Calculated properties

Within SevenNet-l3i5 (machine-learned potential), Zn2SnHfO6 [R3] is found to have a bulk modulus of 164 GPa.
Within SG4, Ba₂Pb₄HfO₈ [I4/mmm] (at 3 GPa) is found to have a volume of 17.9 Å³/atom.
Within PET-MAD-S 1.6 (machine-learned potential), NbW₅Mo [Fmm2] (remark: without LO-TO splitting) is found to have a highest zone-center phonon frequency of 209 cm-1.
SiAl₂C [R3̄m] was studied in MACE-MPA-0 (machine-learned potential), where its volume equals 14.3 Å³/atom.
Within r2SCAN, ScIn₃C₃ [P6₃/mmc] is found to have a formation energy of 0.39 eV/atom.
TcPt3O6 [Cmmm] (-3% biaxial strain in the (010) plane) was studied in vdW-DF3-opt1, where its volume equals 11.0 Å³/atom.
Within HSE06, Ca₄Zr₄O₁₁ [Amm2] is found to have a volume of 13.9 Å³/atom.
ScIrCoGe [F4̄3m] (at 15 GPa) was studied in optB88-vdW, where its net magnetic moment equals 0.25 μB/atom.
Within r2SCAN, YV₂Ru₃ [P4/mmm] (at 3 GPa) is found to have a change in volume of -1.522 %.
Within HSE06+D3, SnH₃Cl [Cmc2₁] is found to have a volume of 19.0 Å³/atom.
CoFe8Pt3 [P2/m] was studied in PBEsol, where its volume equals 12.3 Å³/atom.
Within MS-PBEl, Ge₅Si₅C₂ [Cm] (remark: doubtful: it includes the strain energy of another functional's geometry) is found to have a formation energy of 0.36 eV/atom.
Within r2SCAN, Sn₃Se₄Te₂ [P3m1] (remark: doubtful: it includes the strain energy of another functional's geometry) is found to have a formation energy of -0.07 eV/atom.
Pb₄H₆Cl₁₀Si₄ [P1̄] was studied in PET-OMat-S+D3(BJ) (machine-learned potential), where its lowest optical phonon at the zone centre (negative if imaginary) equals 20.95 cm⁻¹.
A freestanding sheet of MgC₁₂ was studied in r2SCAN, where its formation energy equals 0.04 eV/atom.
Within PBEsol, Zr₅Ti₃Co₂Ag₆ [I4mm] (at 10 GPa) is found to have a lattice constant a of 3.998 Å, a lattice constant c of 31.96 Å, a density of 8.872 g/cm³, a mean distance to the nearest neighbour of 2.729 Å, a shortest distance from Co to its first shell of neighbours of 2.540 Å and a longest distance from Co to its first shell of neighbours of 2.827 Å.